{"compound": "antifluorite Na2Se", "space_group": "Fm-3m, no. 225", "system": "point defect H_{i}, at the defect's most favorable μ limit", "method": "r2SCAN+rVV10 with HSE06 band edges", "energy of defect formation with the Fermi level at the gap centre [eV]": 1.69}
{"compound": "diamond cubic Si", "system": "point defect Mn_{i}", "method": "r2SCAN with HSE06 band edges", "zero-phonon line (ZPL) for hole capture at q = 0 [eV]": 0.75, "Franck–Condon relaxation energy on hole trapping by the 0 charge state [eV]": 0.08, "emission peak energy for radiative hole capture in charge state 0 [eV]": 0.68, "emission linewidth at 300 K for hole capture by the 0 charge state [eV]": 0.15}
{"compound": "Zr6ON", "space_group": "R32", "system": "(10-11) surface, ending in half a plane of Zr over N, Zr and Zr and, on the other side, ending in half a plane of Zr over Zr and O", "method": "DFT-r2SCAN", "average surface energy [J/m2]": 1.98, "directionally averaged mean tensile surface stress f [N/m]": 1.9}
{"compound": "barium sulfide Ba4S3", "space_group": "R-3m, no. 166", "method": "r2SCAN+rVV10", "heat of formation [eV/atom]": -2.1}
{"compound": "lanthanum zinc tin oxide La2ZnSnO6", "space_group": "R-3, no. 148", "system": "(11-20) slab, terminated by 2 O over O, from the bulk band edges", "method": "DFT-HSE06", "E_vac − E_CBM [eV]": 2.0}
{"compound": "iridium germanide IrGe", "space_group": "Pnma, no. 62", "system": "neutral point defect V_{Ir}, in the iridium-rich limit", "method": "DFT-r2SCAN", "defect formation energy [eV]": 0.7}
{"compound": "1:2 ordered perovskite Ba3MgNb2O9", "system": "point defect H_{i}", "method": "r2SCAN with HSE06 band edges", "remark": "further charges may be stable", "emission linewidth at 300 K for hole capture by the 0 charge state [eV]": 0.64}
{"compound": "BiCrO4F", "space_group": "C2/m", "system": "(001) surface, ending in O over CrO, from the bulk band edges", "method": "DFT-HSE06", "VBM depth below vacuum [eV]": 9.2}
{"compound": "hafnium iron silicide Hf3Fe2Si3", "space_group": "Cmcm, no. 63", "system": "(010) slab, terminated by 2 Hf over 2 Si", "method": "DFT-r2SCAN", "change in distance of the outermost Hf atoms from the slab midplane on relaxation [Å]": -0.22}
{"compound": "CoBO3", "space_group": "R-3c, no. 167", "system": "point defect O_{i}, assuming phase equilibrium with the bulk decomposition products", "method": "r2SCAN with HSE06 band edges", "remark": "further charges may be stable", "energy of defect formation with the Fermi level at the gap centre [eV]": 4.47}
{"compound": "La2NiO3F2(110) surface", "space_group": "Cccm, no. 66", "system": "terminated by half a layer of Ni over F", "method": "r2SCAN+U", "calculated Eg,surf [eV]": 2.33}
{"compound": "calcium rhodium fluoride CaRhF6", "space_group": "R-3, no. 148", "system": "(0001) slab, terminated by Ca over 3 F and, on the other side, terminated by 3 F over Rh", "method": "DFT-r2SCAN", "average surface energy [J/m2]": 0.61, "directionally averaged mean tensile surface stress f [N/m]": -1.0}
{"compound": "wurtzite GaN", "system": "Al_{Ga}-Ca_{Ga} complex", "method": "DFT-HSE06", "complex binding energy (positive = bound) for (Al_{Ga}–Ca_{Ga})^• from Al_{Ga}^× + Ca_{Ga}^• [eV]": 0.07, "complex binding energy (positive = bound) for (Al_{Ga}–Ca_{Ga})^× from Al_{Ga}^× + Ca_{Ga}^× [eV]": 0.05, "complex binding energy (positive = bound) for (Al_{Ga}–Ca_{Ga})′ from Al_{Ga}^× + Ca_{Ga}′ [eV]": 0.05}
{"compound": "hcp Ru", "space_group": "P63/mmc, no. 194", "system": "Ru-vacancy-assisted migration of Ru-site Ti", "method": "DFT-r2SCAN", "migration energy (Em) for three-dimensional transport [eV]": 2.27, "energy of the highest saddle point for an impurity jump [eV]": 0.68, "activation energy of diffusion [eV]": 5.05, "single-vacancy formation energy [eV]": 2.89, "Eb(sol–vac) (attraction positive) [eV]": 0.11}
{"compound": "Sb2Se3", "space_group": "C2/m, no. 12", "system": "point defect Fe_{Sb}, atomic position 4i: 0.3, 0, 0.86", "method": "r2SCAN+rVV10 with HSE06 band edges", "emission linewidth at 300 K for hole capture by the -1 charge state [eV]": 0.22}
{"compound": "AgCuCdSiTe4", "space_group": "I-4, no. 82", "system": "point defect V_{Ag}", "method": "DFT-HSE06", "charge-state transition level (0/-1) referenced to the VBM [eV]": 0.04, "charge-state transition level (0/-1) under the CBM [eV]": 1.13}